Computed values

## InGa3AlP5 (space group R3m)
GGA-PBEsol results
remark: doubtful
electron band mass: 0.12 m₀

## SnGeN2 (space group Ima2), -2.25% biaxial strain in the (001) plane
GGA-PBEsol results
electron band mass: 0.26 m₀

## ordered Hf<sub>0.25</sub>Zr<sub>0.75</sub>O<sub>2</sub> (space group I-42m)
GGA-PBE results
electron band mass: 0.84 m₀

## AsB<sub>3</sub>O<sub>6</sub> (space group C2)
GGA-PBEsol results
electron band mass: 1.38 m₀

## TaScBa<sub>2</sub>O<sub>6</sub> (space group Pmm2), -3% equibiaxial strain in (010), other strain components zero
GGA-PBE results
electron band mass: 0.43 m₀

## Sr2SnS4 (space group Ama2), -1% uniaxial strain along [100]
GLLB-SC results
electron band mass: 0.60 m₀

## ZnBe<sub>2</sub>Cd<sub>2</sub>Te<sub>5</sub> (space group R3m)
r²SCAN results
electron band mass: 0.14 m₀

## CaGaGeH (space group P3m1), +1% biaxial strain in the (0001) plane
GGA-PBE results
electron band mass: 0.21 m₀

## LuLaMgO<sub>4</sub> (space group I4mm)
GGA-PBE results
electron band mass: 0.57 m₀

## MgCdIn4O8 (space group F-43m)
GGA-PBE results
electron band mass: 0.20 m₀

## BaPbTi2O6 (space group Pmm2), -3% biaxial strain in the (001) plane
GGA-PBE results
remark: doubtful
electron band mass: 0.76 m₀

## ordered MgSn<sub>0.5</sub>Ge<sub>0.5</sub>N<sub>2</sub> (space group Pc), +1.5% equibiaxial strain in (100), other strain components zero
GGA-PBE results
electron band mass: 0.18 m₀

## MgGeO<sub>3</sub> (magnesium metagermanate) (space group P4mm)
PBE+D3(BJ) results
electron band mass: 0.24 m₀

## Zr<sub>2</sub>CaPbO<sub>6</sub> (space group I-42m)
GGA-PBE results
remark: doubtful
electron band mass: 0.51 m₀

## SbOCl<sub>3</sub> (space group P4<sub>2</sub>/mnm), at p = 1.5 GPa
r2SCAN+D3(BJ) results
electron band mass: 1.36 m₀

## FeKTe<sub>2</sub> (space group C2/c)
PBE+U results
remark: doubtful
electron band mass: 1.27 m₀